Computed values

Q: What does RPBE on rescaled rev-vdW-DF2 geometries give for subsurface interstitial H under the Al-terminated RuAl(100) surface (1.4 H atoms/nm², most stable site 2.15 to 4.3 Å deep) (remark: the same calculation in rev-vdW-DF2 missed its lab check on pure metals)?
A: The hydrogen absorption energy E<sub>abs</sub> referenced to gas-phase 1/2 H<sub>2</sub> (negative values are exothermic) is 0.53 eV and the relative energy (on-surface hydrogen taken as zero) is 0.68 eV.

Task: estimate the scalar-relativistic r2SCAN result for a free pair of neutral technetium and barium atoms (lowest electronic state found).
Answer: energy of the next electron configuration found above the lowest at 1.5 Å separation 0.82 eV, energy of the next electron configuration found above the lowest at 2 Å separation 0.22 eV and energy of the next electron configuration found above the lowest at 2.2 Å separation 0.52 eV

Task: estimate the r2SCAN meta-GGA result for a free-standing 1.07 nm thick (111) film of NiAl (Pm-3m) (13 atomic layers, both faces Al-terminated, with 7.1 N atoms/nm² adsorbed in an ordered layer on the top face).
Answer: relaxed interlayer distance between layers 1 and 2 from the top 1.070 Å, relaxed interlayer distance between layers 2 and 3 from the top 0.472 Å and relaxed interlayer distance between layers 3 and 4 from the top 0.978 Å

Task: estimate the r2SCAN+rVV10 result for Mg-doped polar orthorhombic Hf<sub>0.5</sub>Zr<sub>0.5</sub>O<sub>2</sub> (Pca2₁) with Mg on 3.12% of cation sites and charge-compensating vacancies on 1.56% of O sites ((001) film at +2% biaxial strain, one quasi-random Zr16Hf15MgO63 cell).
Answer: mean Born dynamical charge of Mg 2.24 e, mean Born dynamical charge of Hf 5.21 e, mean Born dynamical charge of Zr 5.29 e and mean Born dynamical charge of O -2.62 e

Task: estimate the DD-RSH-CAM result for a W atom occupying an Al lattice site (W<sub>Al</sub>) in YAG (yttrium aluminum garnet) (#230) (on the 16a site with 6 O neighbours at a mean 1.92 Å) (remark: spin-orbit coupling matters here, and is left out; less sure for a partly filled d or f shell; the carriers may be the host's own; a charge may not be stable; the host's gap may be too wide).
Answer: trap level E<sub>t</sub> − E<sub>v</sub> (0/-1) 7.47 eV and trap depth E<sub>c</sub> − E<sub>t</sub> (0/-1) 0.61 eV

Q: What does r2SCAN meta-GGA give for O vacancy decorated with 2 H atoms near the amorphous Al<sub>2</sub>O<sub>3</sub>/amorphous InGaZn<sub>4</sub>O<sub>7</sub> interface (6.4 Å into the amorphous InGaZn4O7 from interface 1) (remark: one site in one model; the glass itself may hold the carrier; the passivant doesn't stay bonded at the defect; a nearby site is lower; a lower state of another sort isn't counted; includes a wider rearrangement of the stack; the same calculation in HSE06 missed its lab check)?
A: The +4/+2 trap level above the valence band edge of amorphous InGaZn<sub>4</sub>O<sub>7</sub> is 1.09 eV.

Task: estimate the r2SCAN+rVV10 result for tris(acetylacetonato)ruthenium adsorbed on a full inhibitor layer of bis(dimethylamino)dimethylsilane (bound by SiMe2(NMe2)2 + H* → SiC4H12N* + C2H7N; 0.7 per nm²) on methylated amorphous SiO2 (a model of SiOCH), with 2.8 Si-CH3 and 1.4 OH per nm² (1.45 nm² cell) (remark: crowded by its periodic images; one patch of a glass that a learned potential made; the slab may have a lower form).
Answer: nearest-neighbor distance from the molecule's O to surface H 2.37 Å, vertical position of the precursor's Ru atom relative to the topmost non-hydrogen atom of the unperturbed layer, positive above 0.8 Å and sum of the Bader net atomic charges over the adsorbed molecule 0.00 e

Task: estimate the ωB97M-V//r2SCAN+rVV10 result for the reaction [C7H5O2]* + Ru(EtCp)2 → EtCp* + [C7H5O2]Ru(EtCp) (Ru(EtCp)2 = bis(ethylcyclopentadienyl)ruthenium) at a full inhibitor layer of benzoic acid (bound by PhCOOH + NH2* → C7H5O2* + NH3; 4.3 per nm²), less one molecule per cell, on a-Si<sub>3</sub>N<sub>4</sub> slab terminated by NH<sub>2</sub> (4.3 nm⁻²) and NH (4.3 nm⁻²) (1.16 nm² cell) (remark: not checked against measurements; from a constrained structure, not a true saddle; its edge-sharing tetrahedra may be unusually reactive; one patch of a glass that a learned potential made; the slab has a lower form).
Answer: transition-state level, with the zero of energy at the separated reactants 6.14 eV and activation barrier relative to the adsorbed state 7.15 eV

Task: estimate the harmonic transition-state theory on RPBE//rev-vdW-DF2 result for Zn(C<sub>2</sub>H<sub>5</sub>)<sub>2</sub>* → Zn(C<sub>2</sub>H<sub>5</sub>)* + C<sub>2</sub>H<sub>5</sub>* on Mo(110) (remark: the saddle has no imaginary mode on a rigid slab; it probably has a faster way to split).
Answer: base-10 logarithm of the forward reaction rate constant in s⁻¹ at 200 °C 13.0, base-10 logarithm of the forward reaction rate constant in s⁻¹ at 300 °C 13.1, base-10 logarithm of the forward reaction rate constant in s⁻¹ at 400 °C 13.1, log10 of the reverse rate constant in s⁻¹ at 300 °C, per site at unit coverages 5.8 and log10 of the probability of reaction per surface impingement from the gas at 300 °C -0.3

Task: estimate the LAK ΔSCF on r2SCAN geometries result for a Zn atom (neighbours O at 2.04, 2.06, 2.17 and 2.21 Å; H at 1.65 Å; nearest metal Zn at 2.96 Å; 1.65 Å from the defect) at interstitial H (charge -1; as H on metal; nearest metals Zn at 1.7 Å, Zn at 1.8 Å, In at 2.8 Å, Zn at 2.9 Å and Zn at 3.1 Å) in amorphous ternary oxide containing indium and zinc in a mole ratio of 1 to 1 (remark: not checked against measurements; a learned potential made the glass; usually not the lowest form at this charge; without the cell's charged background, about 0.2 eV higher per unit of positive charge).
Answer: Zn 2p XPS binding energy shift vs. the mean over Zn atoms in the defect-free film -0.10 eV

Q: What does r2SCAN meta-GGA give for boron at the Σ7 (0001) twist grain boundary in hexagonal close-packed ruthenium (substituting on the most open Ru site, one solute atom per 1.33 nm²) (remark: this method missed its lab check)?
A: The solute binding energy relative to an interstitial site in bulk Ru, negative if bound is -0.21 eV.

Task: estimate the r2SCAN-D4//ωB97X-D3(BJ) result for the gas-phase dissociative ionization e⁻ + ZrCl2(OMe)2 → ZrCl(OMe)2⁺ + Cl + 2 e⁻ (remark: not checked against measurements).
Answer: reaction threshold energy from thermochemistry at 0 K 11.54 eV

Task: estimate the r2SCAN meta-GGA result for off-center N on the Ni site in Ni<sub>2</sub>Al<sub>3</sub> (#164).
Answer: ΔV<sub>rel</sub>, 180-site supercell -0.5 Å^3, shortest defect–Al distance 1.81 Å, Δr(N), displacement of the defect atom from the site centre 0.96 Å and QTAIM charge of the N defect atom -2.50 e

Task: estimate the rev-vdW-DF2 result for vanadium on W's site beside an adatom of H in free-standing monolayer 2H-WS2.
Answer: stable charge state at midgap Fermi level 0.00 e

Q: What does PBE0-D3(BJ) on r2SCAN+rVV10 geometries give for the reaction Si-H + HBr → Si-Br + H2 of one molecule with one Si-H bond in amorphous hydrogenated silicon nitride (SiN:H) with 20 atomic percent hydrogen (simulation cell Si<sub>44</sub>N<sub>62</sub>H<sub>26</sub>) (at one 1.47 Å bond picked for a low transition state, with the attacked Si bonded to 1 H and 3 N, and the leaving H to 1 Si) (remark: the glass is a bond-switching model)?
A: The calculated HOMO–LUMO gap at Γ of the initial molecule-free cell is 5.73 eV.

Task: estimate the r2SCAN+rVV10//rev-vdW-DF2 result for SiI<sub>2</sub>CH<sub>3</sub> adsorbed on C54-TiSi<sub>2</sub>(111) with Si termination (remark: the same calculation in rev-vdW-DF2 missed its lab check).
Answer: formation energy relative to CH<sub>4</sub>(g), SiH<sub>4</sub>(g), HI(g) and H<sub>2</sub>(g) -2.29 eV

Task: estimate the ωB97X-D3(BJ) result for gaseous SiF3(NCO) (name: trifluoro(isocyanato)silane).
Answer: Si(center)–F(ligand) distance 1.571 Å, R_Si–N 1.673 Å, minimum bond angle θ(F–Si–F) 108 degrees, maximum F-Si-F angle 109 degrees, smallest ∠(F–Si–N) 109 degrees and maximum F-Si-N angle 111 degrees

Task: estimate the r2SCAN meta-GGA result for an O atom (bonded to 1 In and 2 Ga at 1.83 to 2.17 Å) in amorphous InGaZnO<sub>4</sub> quenched at 270 K/ps (defect-free, quenched sample 6) (remark: such values missed their lab check; a learned potential made the glass).
Answer: C_Q (e²qQ/h) of ¹⁷O 4.43 MHz and quadrupolar asymmetry 0.55

Q: What does PBEsol ΔSCF on r2SCAN+rVV10 geometries give for an N atom (bonded to 2 C and Si, and to Al of the surface; one of 2 alike) of intact adsorbed SiMe2(NMe2)2 on clean α-Al<sub>2</sub>O<sub>3</sub>(0001) surface (coverage 0.73 per nm²) (remark: its lab check passed, but had no case like this; at best metastable, as a reacted form is lower)?
A: The BE(N 1s) relative to E<sub>vac</sub> of the surface prior to adsorption (single-line experimental calibration) is 405.40 eV.

Task: estimate the ωB97M-V/SMD//B3LYP-D4 result for the first transition state in the aqueous cleavage of the Si-C bond of Si(OH)3-CH3 (a cluster model of a low-k organosilicate) by water (helped by NH3) (3 further explicit waters, etchant at 1 mol/L, associative path; at this point: Si-O forms and H transfer).
Answer: Wiberg bond index (WBI) for the Si-C bond to the departing group 0.76, IAO partial charge of the central Si 1.78 e, IAO charge q(C) of the leaving atom -0.93 e and Wiberg bond index of the forming Si–O bond 0.44

Task: estimate the PBEsol ΔSCF on r2SCAN geometries result for a complex of a Ga atom occupying a Si lattice site and the H interstitial (Ga<sub>Si</sub>–H<sub>i</sub>) in zinc-blende SiGe (#216) (an ordered alloy, charge 0, atom: Ge with 1 H at 1.58 Å and 3 Si at 2.38 Å, 1.6 Å from the defect) (remark: such values missed their lab check; one k-point can split like atoms by about 0.3 eV).
Answer: Ge 2p core-level shift relative to the perfect crystal 0.34 eV

Q: What does DFT (PBEsol) give for polar o-HfO<sub>2</sub> co-doped with cation-site Al (12.5%) and anion-site F (6.25%) (stress-free, one quasi-random Hf28Al4O60F4 cell) (remark: not checked against measurements; a more distorted form of the stress-free polar phase is lower; uncertain, as one strain is very soft)?
A: The Hill bulk modulus, B<sub>H</sub> is 174 GPa and the modulus of rigidity (Hill average) is 91 GPa.

Task: estimate the transition-state theory on r2SCAN+rVV10 result for the reaction RuCp2 → C10H9Ru* + H* (by C-H scission, with the H going to the surface's N; RuCp2 = bis(cyclopentadienyl)ruthenium) at a full inhibitor layer of 3-hexyne (bound by hexyne → C6H9* + ½ H2; 2.8 per nm²), less one molecule per cell, on bare TiN(100) slab (1.78 nm² cell, gas at 10 Pa) (remark: not checked against measurements; the product can fall back, so it assumes a further step that takes 1 s; with estimated vibrations).
Answer: log10(net TOF / s⁻¹) at 150 °C, without competing reactions -15.1, log10(net TOF / s⁻¹) at 250 °C, without competing reactions -14.5 and log10(net TOF / s⁻¹) at 350 °C, without competing reactions -14.1

Task: estimate the r2SCAN-D4//ωB97X-D3(BJ) result for the reactant complex of the gas-phase reaction MoO2Br2 + Si(OH)(OSiH3)3 → MoO(OSi(OSiH3)3)(OH)Br2 (singlet; second reactant: a molecular model of a lone silanol; surface modeled: silica) (remark: not checked against measurements).
Answer: ΔH_298 with respect to the isolated reactants -32.0 kJ mol⁻¹

Task: estimate the a collision-limit estimate on PBE0-D3(BJ) result for the gas-phase reaction NbMeF4 → NbF4 + Me (remark: not checked against measurements).
Answer: upper-bound log10 k(p→∞) at 200 °C, with k in s⁻¹ -6.8, upper-bound log10 k(p→∞) at 300 °C, with k in s⁻¹ -2.5 and upper-bound log10 k(p→∞) at 400 °C, with k in s⁻¹ 0.6

Task: estimate the scalar-relativistic PBE0 result for a free pair of neutral hydrogen and rubidium atoms (lowest electronic state found, relative to the separate atoms) (remark: not checked against measurements).
Answer: two-body interaction energy at 1.2 Å separation 5.674 eV, two-body interaction energy at 1.3 Å separation 3.727 eV, two-body interaction energy at 1.4 Å separation 2.259 eV, two-body interaction energy at 1.5 Å separation 1.142 eV, two-body interaction energy at 1.6 Å separation 0.293 eV and two-body interaction energy at 1.8 Å separation -0.818 eV

Q: What does HSE06 on r2SCAN geometries give for an O atom (bonded to 1 In, 1 Ga and 2 Zn; 3.36 Å from the defect) at an O vacancy holding one H (charge -1; as H on metal; the missing O was bonded to 1 In and 2 Ga; nearest metals Ga at 1.8 Å, Ga at 2.0 Å, Ga at 2.8 Å, In at 3.0 Å and Zn at 3.3 Å) in amorphous In-Ga-Zn oxide (In:Ga:Zn = 1:3:2) (remark: such values missed their lab check; a learned potential made the glass; metals trap two of the electrons, and in HSE06 such forms are almost never as stable as charge +1; includes a lasting rearrangement of the glass)?
A: The C_Q (e²qQ/h) of ¹⁷O is -2.31 MHz.

Task: estimate the LAK on r2SCAN geometries result for a Zn atom (bonded to 3 O; 2.76 Å from the defect) at an O vacancy holding two H (charge +2; as one H on metal and a hydroxyl; the missing O was bonded to 1 In and 3 Zn; nearest metals Zn at 1.8 Å, In at 2.0 Å, Zn at 2.4 Å, Zn at 2.4 Å and In at 3.6 Å) in amorphous In-Ga-Zn oxide (In:Ga:Zn = 5:1:6) (remark: such values missed their lab check; a learned potential made the glass; includes a lasting rearrangement of the glass).
Answer: ⁶⁷Zn C_Q 54.3 MHz

Q: What does r2SCAN+rVV10 give for SiMe3(NMe2) adsorbed on Co(0001), with a full layer of H in fcc hollows (coverage 1.19 per nm², intact) (remark: not checked against measurements)?
A: The binding energy to the surface (negative if bound) is -0.64 eV.

Task: estimate the ωB97M-V/C-PCM//B3LYP-D4 result for the aqueous cleavage of the Si-N bond of SiF3-NHSiH3 (a cluster model of silicon nitride) by water (3 further explicit waters, in pure water, associative path) (remark: this method missed its lab check; ωB97M-V's Si-N barriers are far below those from measured etch rates).
Answer: Gibbs free energy of activation ΔG‡ at 25 °C for the greatest climb from the reactants or any previously reached minimum 31.2 kJ mol⁻¹ and common logarithm of the transition-state theory (TST) rate per bond per second in pure water at 25 °C 7.3

Q: What does scalar-relativistic LDA give for an isolated pair of neutral Mg and In atoms (lowest electronic state found, relative to the separate atoms) (remark: not checked against measurements)?
A: The two-body interaction energy at 0.2 Å separation is 10536.3 eV, the two-body interaction energy at 0.25 Å separation is 6474.5 eV, the two-body interaction energy at 0.3 Å separation is 4276.8 eV, the two-body interaction energy at 0.35 Å separation is 2982.3 eV, the two-body interaction energy at 0.4 Å separation is 2123.9 eV and the two-body interaction energy at 0.45 Å separation is 1527.2 eV.

Task: estimate the RPBE//rev-vdW-DF2 result for the reaction cyclo[C(CCH3)CCHCHCH]* → cyclo[CCCHCHCH]* + CH3C* on Si-terminated CoSi2(111).
Answer: E<sub>a</sub> from the adsorbed reactant 1.23 eV